First-principles data

Q: What does hybrid DFT (HSE06) give for the (11-20) surface of ZnMoN2 [P63mc] (5.8 Å film)?
A: The ionization energy is 3.9 eV.

Task: estimate the hybrid DFT (HSE06) result for the (11-20) surface of BaPdP [P63/mmc] (4.2 Å film).
Answer: density of states within about 0.2 eV of the Fermi level 0.436 states/eV per atom

Task: estimate the DFT (PBEsol) result for V substituting for Fe (next to 4 Al and 4 Fe) in Fe3Al [Fm-3m] (1 in 24) (remark: doubtful).
Answer: lattice constant a 5.668 Å, mean distance from the doped site to its 8 nearest neighbours 2.490 Å and change in volume per atom 0.364 %

Q: What does DFT (r2SCAN) give for an Ir dopant on a Rh site in KRhTe₂ [P3̄m1, no. 164] (1 in 9)?
A: The substitution energy is 0.4 eV.

Q: What does hybrid DFT (HSE06) give for a neutral Ni vacancy (13-fold site) in Ni6In2N [P4/mmm] (36-atom cell)?
A: The density of states within about 0.4 eV of the Fermi level is 0.405 states/eV per atom.

Q: What does DFT (PBEsol) give for the Pb₄SnSSe₄(100) surface [I4/m, no. 87] (9.5 Å film)?
A: The surface energy is 0.4 J/m2.

Task: estimate the DFT (PBEsol) result for a neutral vanadium-site vacancy (site 1 of 5) in V₁₁Mo [Immm, no. 71] (24-atom cell).
Answer: density of states within about 0.4 eV of the Fermi level 1.469 states/eV per atom

Q: What does GW (G0W0@r2SCAN) give for a two-dimensional (2D) nanosheet of BSe [Fmm2, no. 42] (1 layer)?
A: The computed band gap is 4.3 eV.

Task: estimate the PBEsol+DMFT result for a (0001) surface slab of RhPd (about 9 Å thick ({0001} on the underlying hexagonal axes), with Li for the outermost Pd).
Answer: largest lasting moment of a d shell in the paramagnet 0.156 μB, largest instantaneous moment of a d shell 1.241 μB and mass enhancement of the quasiparticles 1.211

Q: What does r2SCAN+rVV10 give for VNi₅ [Cmmm, no. 65]?
A: The density of states within about 0.4 eV of the Fermi level is 1.083 states/eV per atom.

Task: estimate the DFT (r2SCAN) result for the neutral Kr interstitial in FrSrF₃ [Pm3̄m, no. 221] (35-atom cell).
Answer: largest shift of a host atom 0.829 Å

Task: estimate the DFT (r2SCAN) result for Nb2VGa3F18 [P-1] (remark: doubtful: it includes the strain energy of another functional's geometry).
Answer: energy of mixing from NbGaF6 and VGaF6 in the R-3 structure 142.5 meV/atom

Q: What does OFR2 give for IrIn₅ [I4/mcm, no. 140] (remark: doubtful: it includes the strain energy of another functional's geometry)?
A: The formation energy is -0.2 eV/atom.

Task: estimate the DFT (r2SCAN) result for Cd₆SnO₈ [Fm3̄m, no. 225].
Answer: mean electron effective mass 0.18 m_e

Task: estimate the vdW-DF2 result for the Ti₂NbGe₆(001) surface [C222, no. 21] (13.5 Å film).
Answer: work function 4.1 eV

Task: estimate the DFT (PBEsol) result for the ordered Cd₀.₈Zn₀.₂Se₀.₂Te₀.₈(010) surface [Cm, no. 8] (6.7 Å film).
Answer: surface energy 0.3 J/m2

Q: What does EV93 give for Cu3Au-type NbIr₃?
A: The density of states within about 0.4 eV of the Fermi level is 0.432 states/eV per atom.

Q: What does mBEEF give for K substituting for La in Mg9LaY2 [R-3m] (1 in 4) (remark: doubtful: it includes the strain energy of another functional's geometry)?
A: The substitution energy is 1.1 eV.

Task: estimate the MACE-MPA-0 (machine-learned potential) result for Sr2NiPt3SiGe3 [P-4m2].
Answer: volume 19 Å³/atom

Q: What does DFT (PBEsol) give for an Au dopant on a Sn site in Ta₃Sn [Pm3̄n, no. 223] (1 in 8)?
A: The substitution energy is 0.4 eV.

Q: What does SevenNet-0 (machine-learned potential) give for Ru9Ir7 [P3m1]?
A: The shear modulus (Hill average) is 49.10 GPa, the Young's modulus (Hill average) is 139.9 GPa, the elastic constant C11 is 369.8 GPa, the elastic constant C12 is 286.0 GPa, the elastic constant C13 is 263.4 GPa and the elastic constant C33 is 403.1 GPa.

Q: What does DFT (PBEsol) give for the HfAuIn(110) surface [I4/mmm, no. 139] (7.2 Å film)?
A: The surface energy is 1.3 J/m2.

Task: estimate the optB88-vdW result for RbLiTeCl₆ [P312, no. 149] (remark: doubtful: it includes the strain energy of another functional's geometry).
Answer: formation energy -1.4 eV/atom

Q: What does DFT (r2SCAN) give for TlGa₃S₄ [I422, no. 97] (remark: doubtful: the cell and its end members may not have kept one structure)?
A: The energy of mixing from TlS and GaS in the I4/mcm structure is -147.2 meV/atom.